crystal  space group  system  functional  remark  electronic density of states near the Fermi level (within about 0.2 eV) [states/eV per atom]
Ba-Sr compound Ba2Sr7  P-3m1  (0001) surface plane, 12.3 Å film  r2SCAN+D3(BJ)+SOC  doubtful  1.488
Sc2Zr2N3 (scandium zirconium nitride)  -  (001)-oriented film, about 11 Å thick (on the ordered crystal's own axes)  HSE06  -  0.384
Ra2AuO3 (radium gold oxide)  Immm  (001) surface plane, 20.1 Å film  HSE06  -  0.060
Nb-W compound NbW4  C2/m  (100) surface plane, 19.4 Å film  BEEF-vdW  -  0.536